Simulation summary

According to PBEsol, SrCu2NiF8 (P2/m) (remark: not the ground state) has a computed E_gap of 0.0 eV.
According to OFR2, Sn2Hg2Se3Te (R3m) has a DOS within ~0.2 eV of E_F of 0.201 states/eV per atom.
According to LDA, Ge2PbSe2Te2 (C2/m) has a DOS within ~0.2 eV of E_F of 0.448 states/eV per atom.
At the PET-OMat-S (machine-learned potential) level, MnPtNiGa (F-43m) (under 4 GPa pressure) shows an atomic volume of 13 Å³/atom.
At the PBEsol level, VSn (P6/mmm) ((10-10)-plane biaxial strain: +2%) shows an atomic volume of 20 Å³/atom.
At the PBEsol+U+SOC level, RbRuF6 (R-3m) shows a magnetic moment of 0.4 μB per atom.
According to LDA, MgIn2SiN4 (I-42m) has a computed minimum direct band gap of 1.435 eV.
According to MACE-MPA-0 (machine-learned potential), Co7Ga (I4/mmm) has an isotropic shear modulus μ (Hill approximation) of 82.04 GPa, an E_VRH of 213.9 GPa, an elastic tensor component C11 of 246.5 GPa, an elastic tensor component C12 of 144.4 GPa, an elastic tensor component C13 of 153.0 GPa and an elastic tensor component C33 of 240.9 GPa.
At the PET-OMat-S (machine-learned potential) level, Sc2CrNi9 (P4/mmm) (remark: without LO-TO splitting) shows a highest Γ-point phonon frequency of 283 1/cm.
According to v2-sregTM, Ti4SnSiC2 (P-6m2) (-0.5% uniaxial strain along [11-20]) has a DOS within ~0.2 eV of E_F of 0.407 states/eV per atom.
According to r2SCAN+D3(BJ)-ATM, Sc3Ru2Ga (P4/mmm) (-1% biaxial strain in the (001) plane) has a DOS within ~0.2 eV of E_F of 0.458 states/eV per atom, a strain energy of 2.180 meV/atom and a mean in-plane stress (negative in compression) of -2.230 GPa.
At the r²SCAN level, K2ScInO4 (P-6m2) (+2% biaxial strain in the (0001) plane) shows a strain energy of 8.680 meV/atom and a mean in-plane stress (negative in compression) of 4.983 GPa.
At the r²SCAN level, CuCo4Ni3 (C2/m) shows an E_f of 0.0 eV/atom.
According to SevenNet-l3i5 (machine-learned potential), BaSr4Y4 (I4/mmm) has an atomic volume of 42 Å³/atom.
At the LDA (VWN) level, AgCo3Al4 (P4/mmm) shows a computed E_gap of 0.0 eV.
At the vdW-DF3-opt1 level, Mo2Co2Al (Immm) shows a DOS within ~0.2 eV of E_F of 1.022 states/eV per atom.
At the vdW-DF3-opt1 level, RhAlCu2 (Pmm2) ((001)-plane biaxial strain: -3%) shows a computed E_gap of 0.0 eV.
According to r²SCAN, In2AsP (Imma) has an E_f of -0.1 eV/atom.
According to PET-OMAD-S (machine-learned potential), a sheet of HfZrTi2Se8 (+1% uniaxial strain in its plane, at right angles to a shortest lattice vector, other dimensions held) has a strain energy of 0.751 meV/atom and a 2D uniaxial stress σ (positive in tension) of 0.611 N/m.
At the rVV10 level, C4H10N12O8 (C2/c) (at 3 GPa) (remark: doubtful: the k-points may have missed a band edge, or a crossing of bands) shows a directionally averaged hole effective mass (harmonic mean) of 2.048 m0.
At the LDA level, Cd3MnS3Se (Amm2) shows a directionally averaged hole effective mass (harmonic mean) of 0.316 m0 and a largest single-site spin moment (m_max) of 4.485 Bohr magnetons.
According to r²SCAN, VRuCoAg (Pmmm) (remark: doubtful) has an atomic volume of 14 Å³/atom.
According to PBEsol, Cu3AsS4 (I-42m) (+1.2% biaxial strain in the (100) plane) has a DOS within ~0.2 eV of E_F of 0.177 states/eV per atom, a strain energy of 1.410 meV/atom and a mean in-plane stress (negative in compression) of 1.110 GPa.
According to PBEsol, InAlTe2 (R-3m) has a DOS within ~0.2 eV of E_F of 0.298 states/eV per atom, a Fermi-surface average of v_F of 6.897 10⁵ m/s, an isotropic shear modulus μ (Hill approximation) of 18.22 GPa, an E_VRH of 47.47 GPa, an elastic tensor component C11 of 75.93 GPa and an elastic tensor component C12 of 29.98 GPa.
At the HSE06 level, Hg2Mg3Se3Te2 (Cm) shows an atomic volume of 30 Å³/atom.
According to HSE06, Pu2O2S (P-3m1) (+1.6% uniaxial strain along [0001]) has a largest single-site spin moment (m_max) of 4.956 Bohr magnetons, a strain energy of 1.876 meV/atom and an axial stress under uniaxial loading (tensile positive) of 2.152 GPa.
According to r2SCAN+D3(BJ), C2H9N4O4P (Cc) (under 1 GPa pressure) (remark: doubtful) has a directionally averaged hole effective mass (harmonic mean) of 4.525 m0.
At the r²SCAN level, C6H7N3O3 (P2_1/c) ((001)-plane biaxial strain: +1.6%) shows a directionally averaged hole effective mass (harmonic mean) of 5.450 m0.
According to PBE0, weberite Na2NiCrF7 ((001)-plane biaxial strain: -1.5%) has a largest single-site spin moment (m_max) of 2.898 Bohr magnetons.
At the PBEsol level, VMoNi8 (P4/m) shows an atomic volume of 11 Å³/atom.
At the PBEsol level, MnFe2Pt2Ni5 (P4mm) (uniaxial [001] strain of -3.6%) shows a ⟨ε_⊥⟩ of 1.646 %.
According to r²SCAN, MgAg2SnS4 (I-42m) has a ρ of 4.244 g cm⁻³, an average distance from each atom to its closest neighbor of 2.457 Å, a cell length a of 5.651 Å, a cell length c of 11.94 Å and an average distance from the Ag site to its 4 nearest neighbors of 2.547 Å.